Compound	Space group	System	Functional	Remark	Result
decomposition of Si2H6* to SiH3SiH2* + H* over silicon-terminated NbSi2(10-12) with preadsorbed bromine (6.5 atoms/nm²)	-	A = 1.53 nm²	rev-vdW-DF2	this method missed its lab check on clean surfaces' barriers; the surface itself rearranges; an adsorbed state may be short-lived; the saddle has no imaginary mode on a rigid slab; DFT didn't follow the whole path	activation energy from the adsorbed reactant 0.57 eV
thermal ALD of Ru on Ru(10-11) using Ru(p-cymene)(CHD) and CH3OH	-	doses: 10 Pa for 2 s then 100 Pa for 10 s, with 5 s purges, chd: 1,3-cyclohexadiene, cymene: p-cymene	a mean-field microkinetic model on optB88-vdW//rev-vdW-DF2 (worse than guessing on published processes)	this model missed its lab check; the model has no sink for the precursor's carbon, so any that stays limits growth; no growth of Ru, with solid C favoured; that may be false, as this functional puts deposition too far uphill	net Ru loading per cycle at T = 100 °C 0.00 atoms/nm²; net Ru loading per cycle at T = 200 °C 0.00 atoms/nm²; net Ru loading per cycle at T = 300 °C 0.0052 atoms/nm²; net Ru loading per cycle at T = 400 °C 0.011 atoms/nm²
Y-decorated bcc Mo Σ3(110) twist GB	-	one solute per 0.84 nm² of boundary area	RPBE	only its sign in r2SCAN was checked against measurements	Rice-Wang change in work of separation per solute atom, solute at its most stable site on either fracture surface (negative if embrittling) -2.44 eV
amorphous indium gallium zinc oxide with an atomic ratio of In:Ga:Zn = 10:1:1	-	O atom (bonded to 4 In at 2.13 to 2.35 Å), defect-free quenched configuration #6	HSE06 on r²SCAN geometries	such values missed their lab check; a learned potential made the glass; the sign means little, as η is near 1	NQCC C_Q for ¹⁷O -3.72 MHz
monoclinic ZrO2	P21/c	Ti on Zr's site, net spin 1 μB at charge -1 and 2 μB at charge -2	HISS + one-dimensional multiphonon theory with HSE06 coupling	such values missed their lab check badly, and real capture can be far faster	electron capture cross-section σn at 300 K via direct multiphonon emission, defect charge q = -1 before capture 3.4e-17 cm²
tausonite (TiSrO3)	-	Ir incorporated on the Ti sublattice	r2SCAN meta-GGA	-	closest iridium–oxygen distance, charge state +3 1.89 Å; iridium displacement from the lattice site in the +3 charge state 0.00 Å; closest iridium–oxygen distance, charge state +2 1.92 Å; iridium displacement from the lattice site in the +2 charge state 0.00 Å; closest iridium–oxygen distance, charge state +1 1.91 Å; iridium displacement from the lattice site in the +1 charge state 0.00 Å
Ge on Ta's site in amorphous Ir45Ta55	-	mean over sites	RPBE on r²SCAN geometries	the same calculation in r2SCAN missed its lab check; a learned potential made the glass; some hops end in hardly any well; only 2 sites gave a value; sites were chosen for an easy hop of the host's atom	Ea(vacancy hop) − Ea(Ta self-hop), from barrier difference minus vacancy binding 0.05 eV
indium gallium oxide (amorphous, 1 In per 5 Ga)	-	O atom (bonded to 3 Ga; 2.43 Å from the defect) at an O vacancy holding one H (charge -1; as H on metal; the missing O was bonded to 1 In and 2 Ga; nearest metals Ga at 1.7 Å, In at 1.8 Å, Ga at 2.2 Å, Ga at 3.2 Å and Ga at 3.3 Å)	r2SCAN meta-GGA	not checked against measurements; a learned potential made the glass; metals trap two of the electrons, and in HSE06 such forms are almost never as stable as charge +1; without the cell's charged background, about 0.2 eV higher per unit of positive charge; with the core hole its sign may differ	initial-state O 1s core-level binding energy shift relative to the O average in the defect-free film -0.01 eV; ΔEB(O 1s, initial state) with respect to the same site in the defect-free cell -0.17 eV
α-cristobalite SiO2(101) surface with 4.9 single silanol groups per nm²	-	Si atom (in C6H18SbSi2Zn; bonded to 3 C and Sb; one of 2 alike) of the adsorbed product of the step O-ZnCl* + Sb(SiMe3)3 → O-Zn(Sb(SiMe3)2)* + SiMe3Cl (earlier: ZnCl2 binds at O-H and loses Cl as HCl), areal coverage of 0.61 per square nanometer	r²SCAN ΔSCF on r²SCAN+rVV10 geometries	not checked against measurements; the product may have lower forms	initial-state part of the Si 2p3/2 shift (relative to Si bonded to 3 C and Sb in gaseous Sb(SiMe3)3) 0.58 eV
the gas-phase ligand exchange SiH(OCH3)3 + SiH4 → SiH2(OCH3)2 + SiH3OCH3	-	-	CCSD(T)//ωB97X-D3(BJ)	not checked against measurements	enthalpy change of the reaction at 298 K 36.5 kJ/mol
pristine hexagonal La2O3(0001)	-	top La atom (originally bonded to 6 O) carrying 3 Cl and 2 NH3 (the surface has 3 H on its O atoms), cell area 1.20 nm²	r²SCAN+rVV10	a state may be metastable	Bader partial charge on the lanthanum atom 2.14 e; total ligand charge from Bader analysis -2.33 e; outward relaxation of the La atom 1.25 Å; d_min(La–surface) 2.30 Å; number of bonds anchoring the lanthanum atom to the surface that remain 3
m-HfO2(010) with TiN(001) top and bottom electrodes and 3.7 additional O atoms per nm²	-	O atom (bonded to 1 Si at 1.69 Å and 3 Hf at 2.28 to 2.50 Å; bonded to the added Si; 4.2 Å into the monoclinic HfO2(010) from the electrode's outer plane) at Si on Hf's site (3.6 Å into the monoclinic HfO2(010) from the electrode's outer plane) in a stack	PBEsol ΔSCF on r²SCAN geometries	atoms' shifts narrowly missed their lab check; one small model of the interface; includes a wider rearrangement of the stack; the shift's zero is unsure by a few tenths of an eV	O 1s core-level shift relative to the mean binding energy 3 to 5.5 Å from the metal in defect-free monoclinic HfO2(010) 0.84 eV; initial-state component of the O 1s CLS vs. the mean line in pristine m-HfO2(010) at 3–5.5 Å from the metal 0.57 eV; O 1s core-level shift due to final-state effects, taking as reference the mean line 3 to 5.5 Å from the metal in the defect-free monoclinic HfO2(010) film 0.27 eV
Si	-	Sn-Cu pair (Sn_Si–Cu_i), charge 0, spin 1/2, about C2v symmetry, nucleus: Sn with 4 Si at 2.53 to 2.59 Å and 1 Cu at 2.77 Å, part of the defect, 2.77 Å from the atom with the most spin	DD-PBE0 on HSE06 geometries	probably depends on the cell's size; the isotropic part lacks core polarization	isotropic ¹¹⁹Sn hyperfine coupling constant A_iso -244 MHz; anisotropic ¹¹⁹Sn hyperfine coupling constant b (A∥ = a + 2b) -0.74 MHz
chlorine impurity diffusion along the Σ7 [-111](321) STGB of FCC copper	-	-	r2SCAN meta-GGA	this method missed its lab check	migration energy of the substitutional chlorine–copper vacancy complex along [-111] 0.98 eV; migration energy of the substitutional chlorine–copper vacancy complex along [1-45] 0.98 eV
bare (0001) face of alpha-phase Al2O3	-	ligand transfer O* + Hacnac → O-H* + acnac* (acnac = 4-iminopent-2-en-2-olate), which hands acnac to a top Al atom (originally bonded to 3 O), cell area 1.37 nm²	rev-vdW-DF2//r²SCAN+rVV10	not checked against measurements	reactant adsorption energy before reaction (negative means binding) -2.28 eV; reaction energy with the separated reactants as the zero of energy -2.65 eV; energy change of reaction from isolated reactants to product, with the surface in its lowest-energy structure found -2.78 eV
H3PO4-facilitated water attack on cluster-modeled SiCN (SiF3-NHCH3) with Si-N bond rupture in an aqueous medium	-	3 additional explicit water molecules, 1 M etchant, associative mechanism	ωB97M-V/C-PCM//B3LYP-D4	this method missed its lab check; no saddle was found, so a constrained structure stands in for it; in ωB97M-V/SMD it lies below a neighboring minimum, so is no barrier from that side	free energy of the Si–O bond-forming transition state TS1 relative to the isolated reactants at 25 °C 29.4 kJ/mol
zinc-blende InP	F-43m	Na on In's site, charge -1, spin 1/2, about C3v symmetry, nucleus: In with 4 P at 2.55 to 2.56 Å, 6.18 Å from the atom with the most spin, mean of 3 alike	r²SCAN on HSE06 geometries	the isotropic part lacks core polarization; in a test radical the isotropic part was over 25% off the all-electron value	indium-115 isotropic HFC constant -3.80 MHz; anisotropic ¹¹⁵In hyperfine interaction constant b (A∥ = a + 2b) 3.99 MHz
bixbyite In2O3	-	Hf-vacancy pair (Hf_In–V_In), charge -1, spin 1/2, on the In site with 6 O at a mean 2.18 Å and the In site with 6 O at a mean 2.19 Å, about C1 symmetry, nucleus: O with 3 In at 2.16 to 2.30 Å, with the most spin	HSE06 hybrid DFT	this charge is never the stable one	local p-channel spin population (PAW-sphere projection) 0.704 electrons
Ge	-	interstitial Mn atom, at the measured lattice, charge +2, spin 5/2, about Td symmetry, nucleus: Ge with 4 Ge at 2.44 to 2.45 Å, 4.71 Å from the atom with the most spin, mean of 12 alike	r²SCAN on HSE06 geometries	the isotropic part lacks core polarization	⁷³Ge isotropic HF parameter a -0.83 MHz; ⁷³Ge axial hyperfine parameter b (defined by A∥ = a + 2b) -0.08 MHz
Mn substituting for Cu at the Σ5 (310)[001] symmetric tilt grain boundary in θ-CuAl2	-	solute concentration per unit boundary area: 1.1 nm⁻²	r²SCAN + Landauer transport	this method missed its lab check on pure metals' clean boundaries; may include another fault beside the boundary; the solute hardly binds there; the solute's site lies off the boundary plane; the functionals differ widely on the added resistance; what a magnetic solute adds depends strongly on the functional; the functionals differ on the solute's moment; may not be converged	change in specific resistance relative to the clean grain boundary 0.101 fΩ m²; area-normalized resistance 0.603 fΩ m²; average reflection probability R 35.8 %; Landauer conductance per unit cross-sectional area 0.5941 ×10¹⁵ S/m²
Ge dangling bond (backed by three Si) with added OH near the interface of SiO2 on relaxed Si0.75Ge0.25(001)	-	distance from interface 2 into the Si0.75Ge0.25: 0.6 Å	HISS	one site in one model; shallow levels aren't counted; a lower structure may be missing	stable charge state for EF from EV to EC in Si0.75Ge0.25 0.00 e
amorphous indium gallium zinc oxide with an atomic ratio of In:Ga:Zn = 2:1:2	-	In atom (bonded to 5 O; to 6 O without the defect; 2.69 Å from the defect) at an O vacancy (charge +2; the missing O was bonded to 2 In, 1 Ga and 1 Zn; nearest metals Zn at 2.0 Å, Ga at 2.5 Å, In at 2.6 Å, In at 2.7 Å and Ga at 2.8 Å)	HSE06 on r²SCAN geometries	such values missed their lab check, which had only other elements; a learned potential made the glass	nuclear quadrupole interaction constant C_Q(¹¹⁵In) -216 MHz
hydroxylated m-HfO2(-111) with 2.3 terminal and 2.3 bridging OH groups per nm²	-	reaction O-H* + O-AlMe(OiPr)* → (O)2Al(OiPr)* + CH4 (later ligand exchange; following O-H* + AlMe2(OiPr) → O-AlMe(OiPr)* + CH4; the grafted Al is bonded to one O and one OH of the surface), surface supercell of 1.31 nm²	transition-state theory on rev-vdW-DF2//r²SCAN+rVV10	r2SCAN+rVV10 missed its lab check on barriers	log10 of the rate constant in s⁻¹ at 100 °C -8.0; log10 of the rate constant in s⁻¹ at 200 °C -3.5; log10 of the rate constant in s⁻¹ at 300 °C -0.6; log10 of the rate constant in s⁻¹ at 400 °C 1.4
Ta at the Σ7 (321)[-111] symmetric tilt grain boundary in fcc Rh	-	one solute atom per 0.81 nm²	DFT (PBEsol)	the same calculation in r2SCAN missed its lab check	minimum segregation energy over all sites, relative to a substitutional site in bulk Rh (negative if bound) -0.12 eV